Simulation summary

Q: What does r²SCAN give for a substitutional mercury impurity at the silver site in AgTl2AsSe4 (P1) (1/4 substitution)?
A: The a is 6.543 Å, the lattice constant b is 6.599 Å, the cell length c is 6.757 Å, the mean distance between the dopant and its 3 nearest neighbours is 2.699 Å and the relative change in mean atomic volume is 1.071 %.

Q: What does rMS-RPBEl give for a (110) film of SrCa4Mg (about 8 Å thick (on the ordered crystal's own axes))?
A: The DOS within ~0.2 eV of EF is 1.028 states/eV per atom.

Task: estimate the PET-OMat-S (machine-learned potential) result for the (100) surface of Mn3Zn2Ga2 (C2/m) (9.0 Å film).
Answer: specific surface energy 1.2 J m⁻²

Task: estimate the GGA-PBEsol result for a neutral O interstitial in MgFe6P4 (P-6m2) (33-atom cell) (remark: doubtful).
Answer: net spin magnetization integrated over the cell 0.442 Bohr magnetons

Task: estimate the r2SCAN+rVV10+SOC result for a substitutional indium impurity at the aluminum site (8-fold site) in RuRh2Al3 (P4/mmm) (1/12 substitution).
Answer: energy of substitution 1.8 eV

Task: estimate the GGA-PBEsol result for PtAg2 (P2/m).
Answer: formation energy from the elements 0.0 eV/atom

Q: What does GGA-PBEsol give for ScRhAs (P-62m)?
A: The formation energy from the elements is -1.2 eV/atom.

Q: What does r²SCAN give for Y substituting for Sr in layered perovskite Sr2RuO4 (I4/mmm) (1 in 10)?
A: The DOS within ~0.4 eV of EF is 0.461 states/eV per atom.

Q: What does PET-MAD-S 1.6 (machine-learned potential) give for V3C2 (P4/mbm)?
A: The formation energy from the elements is -0.5 eV/atom.

Task: estimate the GGA-PBEsol result for a substitutional cobalt impurity at the iridium site in Ti4MnIr (P4/mmm) (1/4 substitution).
Answer: energy of substitution 1.2 eV

Task: estimate the GGA-PBEsol result for the (001) surface of LaIr4Ge6 (I-42m) (thickness t = 13.4 Å).
Answer: DOS within ~0.2 eV of EF 0.462 states/eV per atom

Task: estimate the PBEsol+SOC result for MoFe4 (I4/mmm).
Answer: net spin moment 1.7 Bohr magnetons per atom